Computed values

With r2SCAN+rVV10, we obtain for 3C-SiC (space group F-43m) a density of 3.23 g/cm³, an energy above competing phases of -324 meV/atom and a cohesive energy of 6.59 eV/atom. When it is measured, the density is 3.2 g/cm³ (β, powder) and the cohesive energy is 300 kcal/mol, or 6.5 eV per atom (β).
Calculations on Mn3Ni9Ga4 (space group No. 123) with DFT-r2SCAN yield a density of 8.58 g/cm³, an energy above competing phases of 7 meV/atom, a cohesive energy of 4.29 eV/atom and a states at Fermi level of 0.37 per eV per atom.
With DFT-r2SCAN, we obtain for K2ThMo3O12 (space group No. 15) a density of 4.72 g/cm³, an energy above competing phases of -4 meV/atom and a cohesive energy of 5.82 eV/atom. Measurements on it find a density of 4.75 g/cm³ (monoclinically distorted scheelite, experimental).
With r2SCAN+U, we obtain for clinopyroxene CaMnSi2O6 a density of 3.55 g/cm³. In experiments on it, the density is 3.45 g/cm³ (johannsenite).